Simulation summary

[rev-vdW-DF2//r2SCAN+rVV10] F/GaAs(110) with 8.9 F atoms nm⁻² adsorbed on the originally clean surface, removal of one surface atom as GaF3(g), 1.35 nm² cell (remark: not checked against measurements; a rebuilt layer, which a real surface needn't reach; an upper bound): removal energy (at the easiest site found, with any ligands taken from the surface) = 2.11 eV
[r2SCAN on r2SCAN+rVV10 geometries] bare Al(111), O atom (in C12H10Co2O6; bonded to C; one of 4 alike) of reacted dicobalt hexacarbonyl tert-butylacetylene (rearranged), coverage 0.91 per nm² (remark: other products may be lower): Bader charge of O (ground state) = -1.17 e, Bader charge of O (with the core hole, counting its charge) = -0.73 e, adsorbate's gain of Bader electrons with the core hole (which overstates the charge transfer) = 0.75, range of the initial-state O 1s shifts over the like atoms (highest less lowest) = 0.18 eV